First-principles data

tetragonal ScTiPt4Al2 (space group No. 123), in the unit cell of ScTiNi4Al2 by r2SCAN (remark: without LO-TO splitting) → highest zone-center phonon 432 cm⁻¹